DFT results

CaRh3Ga2 in P6/mmm, neutral Ca vacancy by GGA-PBEsol -> change of the net moment by a vacancy 0.00 μB
tetragonal VMoO5 (vanadyl molybdate) in No. 85, neutral missing Mo atom (Va_Mo) by r²SCAN+rVV10 -> change of the net moment by a vacancy 0.00 μB
tetragonal Ti4Mo5Al23 in No. 123, neutral missing Mo atom (VMo) by r²SCAN -> change of the net moment by a vacancy 0.39 μB
ErOs in Pm-3m, neutral Os vacancy by r²SCAN (remark: 4f moments left out) -> change of the net moment by a vacancy 0.00 μB
monoclinic PtTi15O32 in No. 5, neutral missing O atom (VO) by r²SCAN -> change of the net moment by a vacancy 0.00 μB
Mg9Zn3As4Te6 in P3m1, neutral Te vacancy by r²SCAN+rVV10 -> change of the net moment by a vacancy 0.00 μB
rhombohedral NiSc2TiO6 in No. 146, neutral missing O atom (VO) by r²SCAN+U -> change of the net moment by a vacancy -2 μB
orthorhombic NaTlCu12Al16Th2O48 in No. 65, neutral missing O atom (VO) by r²SCAN -> change of the net moment by a vacancy 2 μB
rhombohedral GdRh3 in No. 166, neutral missing Rh atom (VRh) by r²SCAN -> change of the net moment by a vacancy -0.47 μB
monoclinic LiHf2N3 in No. 12, neutral missing N atom (VN) by r²SCAN -> change of the net moment by a vacancy 0.00 μB
rhombohedral Pt5In3 in No. 160, neutral missing Pt atom (VPt) by r²SCAN -> change of the net moment by a vacancy 0.00 μB
cubic TlLaCu6Al8O24 in No. 200, neutral missing O atom (VO) by r²SCAN -> change of the net moment by a vacancy 0.00 μB
rhombohedral CaSnS2 in No. 166, neutral missing S atom (VS) by HSE06+D3 -> change of the net moment by a vacancy 0.00 μB
rhombohedral MnFe4NiAl4 in No. 160, neutral missing Fe atom (VFe) by r²SCAN -> change of the net moment by a vacancy -1.94 μB
Li6Gd2UN6 in P-31m, neutral N vacancy by r²SCAN -> change of the net moment by a vacancy 1 μB
orthorhombic Tl2LaCl5 in No. 62, neutral missing Cl atom (VCl) by r²SCAN+rVV10 -> change of the net moment by a vacancy 1 μB
Fe2VSi in Ama2, neutral Fe vacancy by r²SCAN -> change of the net moment by a vacancy -5.22 μB
rhombohedral LiSr3AlSb2Se2 in No. 160, neutral missing Se atom (VSe) by r²SCAN+rVV10 -> change of the net moment by a vacancy 0.00 μB
rhombohedral Pb2GaTaO6 in No. 146, neutral missing O atom (VO) by r²SCAN -> change of the net moment by a vacancy 0.00 μB
orthorhombic Ba7Ge2S6 in No. 44, neutral missing S atom (VS) by r²SCAN -> change of the net moment by a vacancy 0.00 μB
orthorhombic KBTeO5 in No. 33, neutral missing O atom (VO) by r²SCAN -> change of the net moment by a vacancy 0.00 μB
beta-Li2TiO3 in C2/c, neutral O vacancy by r²SCAN -> change of the net moment by a vacancy 0.00 μB
rhombohedral BiSb3Te6 in No. 160, neutral missing Te atom (VTe) by r²SCAN+rVV10 -> change of the net moment by a vacancy 0.00 μB
cubic YCu3Al4O12 in No. 204, neutral missing O atom (VO) by r²SCAN -> change of the net moment by a vacancy 2 μB